{"formula": "Cs2AlGaC4O12", "sg": "P-1", "case": "+2% uniaxial strain along [100], other dimensions held", "xc": "HSE", "calculated minimum direct band gap [eV]": 6.072, "median photon energy hν for optical transitions [eV]": 14.72}